Calculated properties

compound; system; theory; remark; Fermi contact term of the ⁶⁹Ga nucleus [MHz]; principal ⁶⁹Ga hyperfine coupling constant of smallest magnitude [MHz]; intermediate-magnitude ⁶⁹Ga A-tensor principal component [MHz]; largest-magnitude principal value of the ⁶⁹Ga hyperfine tensor [MHz]
amorphous Ga-Zn-O with Ga:Zn = 5:1; "Ga atom (neighbours O at 1.85, 1.85, 1.86 and 1.87 Å; nearest metal Ga at 2.75 Å; 4.58 Å from the defect) at an O vacancy (charge +1; the missing O was bonded to 3 Ga; nearest metals Ga at 1.7 Å, Ga at 1.7 Å, Ga at 1.9 Å, Ga at 3.2 Å and Zn at 3.3 Å)"; r2SCAN; "not checked against measurements; a learned potential made the glass; this method's Ga and In couplings were 30 to 70% too small in two measured radicals; the isotropic part lacks core polarization; this form is never the stable one in HSE06"; 87.2; 84.7; 84.9; 92.0
a-InGaZnO4 (cooling rate 3 K/ps); "Ga atom (neighbours O at 1.81, 1.85 and 1.88 Å; nearest metal Ga at 2.55 Å; 1.89 Å from the defect) with the most spin in its sphere at an O vacancy (charge +1; the missing O was bonded to 3 Ga; nearest metals Ga at 1.9 Å, Ga at 1.9 Å, Ga at 2.2 Å, Ga at 2.9 Å and Zn at 3.4 Å)"; r2SCAN; "not checked against measurements; a learned potential made the glass; this method's Ga and In couplings were 30 to 70% too small in two measured radicals; the isotropic part lacks core polarization; this form is never the stable one in HSE06"; 1350; 1268; 1272; 1509
non-crystalline Ga2O3; "Ga atom (neighbours O at 1.87, 1.91 and 1.92 Å; H at 2.16 Å; nearest metal Ga at 2.81 Å; 1.84 Å from the defect) with the most spin in its sphere at an O vacancy holding one H (charge 0; as H on metal; the missing O was bonded to 3 Ga; nearest metals Ga at 1.8 Å, Ga at 1.9 Å, Ga at 2.1 Å, Ga at 3.1 Å and Ga at 3.3 Å)"; r2SCAN; "not checked against measurements; a learned potential made the glass; this method's Ga and In couplings were 30 to 70% too small in two measured radicals; the isotropic part lacks core polarization; this form is never the stable one in HSE06"; 2356; 2302; 2305; 2461